Calculated properties

| Compound | Space group | System | Theory | Remark | Highest optical phonon frequency at Γ [cm⁻¹] |
|---|---|---|---|---|---|
| La3In2 | Immm, No. 71 | -3.6% (010) biaxial strain | PBEsol | without LO-TO splitting | 161 |
| CdAlBiS | R3m, No. 160 | - | PET-OMAD-S (machine-learned potential) | without LO-TO splitting | 396 |
| Ta4CuIrAl4 | Amm2, No. 38 | - | r2SCAN | without LO-TO splitting | 365 |
| palmierite-type Ba3Nb2O8 | R-3m | -2% biaxial strain in the (10-10) plane | PBEsol | without LO-TO splitting | 864 |
| Ir2Si | P-62m, No. 189 | - | HISS | without LO-TO splitting | 460 |
| Li2TlPO4 | I-42m, No. 121 | - | HSE06 | without LO-TO splitting | 994 |
| ordered Ba0.5Sr0.5AgP | P-3m1, No. 164 | -1.2% (0001) biaxial strain | PBEsol | without LO-TO splitting | 256 |
| VO | P4/nmm, No. 129 | shear strain of +0.75% between the [100] and [001] directions | MACE-MPA-0 (machine-learned potential) | doubtful: it relaxed to a cell whose proportions differ from the given one's by over 8%; without LO-TO splitting | 296 |